DFT results

B27 titanium monosilicide(100) surface, 12.9-Å-thick slab / DFT (PBEsol) / mean distance to the nearest neighbour 2.448 Å / distance between the film's outermost nuclei 11.30 Å / shortest distance between two atoms 2.365 Å
Al3AsNP(010) surface [Imm2, #44], 7.4-Å-thick slab / r2SCAN meta-GGA / mean distance to the nearest neighbour 2.113 Å / distance between the film's outermost nuclei 6.222 Å / shortest distance between two atoms 1.862 Å
ordered Sc0.6In0.4N(100) surface [C2/m, #12], 18.6-Å-thick slab / DFT (PBEsol) / mean distance to the nearest neighbour 2.158 Å / distance between the film's outermost nuclei 17.48 Å / shortest distance between two atoms 2.009 Å
As2Si4V3(001) surface [C222, #21], 12.9-Å-thick slab / DFT (PBEsol) / mean distance to the nearest neighbour 2.433 Å / distance between the film's outermost nuclei 11.05 Å / shortest distance between two atoms 2.389 Å
Cu2Sb-type MnAlGe [P4/nmm], (001) surface, 11.7 Å film / DFT (PBEsol) / mean distance to the nearest neighbour 2.556 Å / distance between the film's outermost nuclei 9.473 Å / shortest distance between two atoms 2.521 Å
tetragonal SrTiO3 [I4/mcm], (100) surface, 11.0 Å film / DFT (PBEsol) / mean distance to the nearest neighbour 1.991 Å / distance between the film's outermost nuclei 10.29 Å / shortest distance between two atoms 1.760 Å
As2CaCoFe(100) surface [I-4m2, #119], 5.8-Å-thick slab / DFT (PBE) (remark: doubtful: the cell's symmetry or starting geometry may have kept it from a lower structure) / mean distance to the nearest neighbour 2.439 Å / distance between the film's outermost nuclei 4.136 Å / shortest distance between two atoms 2.247 Å
Al2AsGa2P3(11-20) surface [R3m, #160], 3.9-Å-thick slab / DFT (PBE) / mean distance to the nearest neighbour 2.323 Å / distance between the film's outermost nuclei 2.660 Å / shortest distance between two atoms 2.302 Å
CdLiSn(11-20) surface [P6_3/mmc, #194], 9.6-Å-thick slab / DFT (PBEsol) / mean distance to the nearest neighbour 2.872 Å / distance between the film's outermost nuclei 7.594 Å / shortest distance between two atoms 2.812 Å
wurtzite gallium arsenide(11-20) surface [P6_3mc, #186], 12.0-Å-thick slab / DFT (PBEsol) / mean distance to the nearest neighbour 2.443 Å / distance between the film's outermost nuclei 10.46 Å / shortest distance between two atoms 2.416 Å
ordered Hf0.5Ti0.5N(001) surface [Pmmn, #59], 12.5-Å-thick slab / DFT (PBE) / mean distance to the nearest neighbour 2.138 Å / distance between the film's outermost nuclei 10.64 Å / shortest distance between two atoms 2.058 Å
magnesium orthosilicate (Mg2SiO4) [Pbam, #55], (010) surface, 4.4-Å-thick slab / DFT (PBEsol) / mean distance to the nearest neighbour 1.822 Å / distance between the film's outermost nuclei 3.037 Å / shortest distance between two atoms 1.753 Å
S3SeTeZn5(010) surface [Imm2, #44], 7.9-Å-thick slab / r2SCAN meta-GGA / mean distance to the nearest neighbour 2.342 Å / distance between the film's outermost nuclei 6.575 Å / shortest distance between two atoms 2.270 Å
NaBiSSe [R3m], (11-20) surface, 4.1 Å film / DFT (PBE) / mean distance to the nearest neighbour 2.626 Å / distance between the film's outermost nuclei 2.095 Å / shortest distance between two atoms 2.541 Å
Zr3CN [R-3], (0001) surface, 15.8 Å film / DFT (PBEsol) / mean distance to the nearest neighbour 2.210 Å / distance between the film's outermost nuclei 14.23 Å / shortest distance between two atoms 2.081 Å
AuCuTi2(110) surface [P4mm, #99], 6.8-Å-thick slab / DFT (PBEsol) / mean distance to the nearest neighbour 2.595 Å / distance between the film's outermost nuclei 4.572 Å / shortest distance between two atoms 2.488 Å